DFT results

substitutional Cu on Ni sites at the NiAl(110)/3C-SiC(111) interface (Si-terminated SiC), A = 1.16 nm² per solute, coincidence lattice of 10:14 surface meshes, azimuthal rotation 10.9°, SiC strained by 1.4% and -0.6% by r²SCAN (remark: not checked against measurements; an idealized interface, with no sites tried inside the SiC) → free-surface segregation energy from a substitutional site in bulk NiAl (negative if bound), solute on the NiAl fracture surface -0.37 eV